Calculations on Zn-substituted SrTiO$_{3}$ perovskite (1 Zn replacing Ti, 1 O vacancy, 4-f.u. cell) (lowest arrangement found, stress-free, space group Cm, pseudocubic axes a ≤ b ≤ c) with PBEsol on r2SCAN+rVV10 geometries (remark: this method missed its lab check; its symmetry isn't settled) yield a high-frequency dielectric constant along a of 5.45, an ion-clamped dielectric constant along b of 5.30 and an optical-frequency dielectric constant for E ∥ c of 5.17.
With r2SCAN+rVV10, we obtain for Cu substituting for Zr in free-standing monolayer 1T-ZrS$_{2}$ (remark: not checked against measurements) a formation energy when neutral (from fcc Cu and hcp Zr) of 6.87 eV.
With HSE06 on r2SCAN geometries, we obtain for a Zn atom (bonded to 4 O at 1.95 to 2.09 Å) in amorphous InZnO_x (In/Zn = 1/2) (defect-free, quenched sample 1) (remark: such values missed their lab check; a learned potential made the glass) a ⁶⁷Zn NMR quadrupolar coupling parameter C_Q of 12.0 MHz.
With RPBE, we obtain for a Si dangling bond (backed by two Si and one O) near the interface of SiO2 on Si0.75Ge0.25(001) strained to Si (0.7 Å into the Si0.75Ge0.25 from interface 2, total charge 0, reaction: Si• + HF → Si-F + H) (remark: one path at one site in one model; the released atom ends up bonded, not free; not checked against measurements) an initial-state energy on the reaction path, measured from the bare neutral dangling bond and isolated HF of 0.84 eV, a ΔE$_{TS}$ vs. DB⁰ + HF(g) of 1.52 eV, an E$_{FS}$ relative to neutral DB + HF(g) of 0.01 eV and a reaction energy from isolated reactants to isolated products of 0.64 eV.
With r2SCAN meta-GGA, we obtain for an O atom (bonded to 2 In and 1 Ga; 3.94 Å from the defect) at an O vacancy (charge 0; the missing O was bonded to 3 In; nearest metals In at 1.7 Å, In at 2.1 Å, In at 2.1 Å, In at 3.1 Å and In at 3.6 Å) in amorphous oxide with a metal composition of In:Ga:Zn = 10:1:1 (remark: such values missed their lab check; a learned potential made the glass) a ¹⁷O quadrupole coupling C_Q (eQV_zz/h) of 4.56 MHz and an EFG asymmetry parameter η of 0.54.
With PBE0-D3(BJ) on r2SCAN+rVV10 geometries, we obtain for the reaction Si-O + H2O → Si-OH + H-O of one molecule with one Si-O bond in glassy SiO_x at x = 1.75 (Si$_{40}$O$_{70}$ structural model) (at one 1.62 Å bond picked as typical, with the attacked Si bonded to 4 O, and the leaving O to 2 Si at an angle of 125° to the bond) (remark: barely checked against measurements; the glass is a bond-switching model; probably about 0.2 eV too low, to judge by coupled cluster on molecules; the highest of 2 saddles) a ΔE‡ (relative to the separated gas molecule and glass) of 1.26 eV and a reaction barrier measured from the molecule's most stable state beside the bond of 1.68 eV.
With rev-vdW-DF2, we obtain for an ordered monolayer of the thiol C2H6S (R-SH → RS* + ½ H2, R = ethyl) on bare Co(0001) substrate (4.76 molecules per nm², 1 per cell) (remark: not checked against measurements) a SAM formation energy per molecule vs the unfunctionalized surface and gas-phase precursor (negative if exothermic) of -1.81 eV, a monolayer formation energy per unit area from the uncoated surface and the gas (negative if favourable) of -8.6 eV/nm² and a φ (uncoated substrate) of 5.23 eV.
Calculations on N on O's site in amorphous In-Ga-Zn oxide (In:Ga:Zn = 1:4:1) (at an O site originally bonded to Ga at 1.81 Å, Ga at 1.87 Å, Zn at 1.94 Å, Fermi level at the conduction band minimum, against ½N2 and ½O2) with DD-PBE0 (remark: a learned potential made the glass; not checked against measurements, and a related check on crystals missed; a single hole may be bound too weakly; one site in one model) yield an E^f (q = 0) of 4.72 eV.